Computed values

Task: estimate the binary-encounter-Bethe (BEB) theory on G0W0 levels//ωB97X-D3(BJ) result for gaseous Ge(OH)(OtBu) (name: (tert-butoxo)(hydroxo)germanium) (remark: not checked against measurements).
Answer: E(σ_max) for electron-impact ionization 76 eV

Q: What does binary-encounter-Bethe (BEB) theory on G0W0 levels//ωB97X-D3(BJ) give for gaseous InH3(OH2) (name: aquatrihydridoindium) (remark: not checked against measurements)?
A: The E(σ_max) for electron-impact ionization is 76 eV.

Task: estimate the binary-encounter-Bethe (BEB) theory on G0W0 levels//ωB97X-D3(BJ) result for gaseous GaMe(OSiH3) (name: methyl(siloxo)gallium) (remark: not checked against measurements).
Answer: E(σ_max) for electron-impact ionization 74 eV

Q: What does binary-encounter-Bethe (BEB) theory on G0W0 levels//ωB97X-D3(BJ) give for gaseous SiF4(NMe3) (name: tetrafluoro(trimethylamine)silicon) (remark: not checked against measurements)?
A: The E(σ_max) for electron-impact ionization is 95 eV.

Task: estimate the binary-encounter-Bethe (BEB) theory on G0W0 levels//ωB97X-D3(BJ) result for gaseous 4-NCC6H4NH2 (name: 4-aminobenzonitrile) (remark: not checked against measurements).
Answer: E(σ_max) for electron-impact ionization 76 eV

Task: estimate the binary-encounter-Bethe (BEB) theory on Hartree-Fock orbitals with an ωB97M-V threshold result for gaseous Ga(NH2)(NHtBu)2 (name: amidobis(tert-butylamido)gallium) (remark: not checked against measurements).
Answer: E(σ_max) for electron-impact ionization 78 eV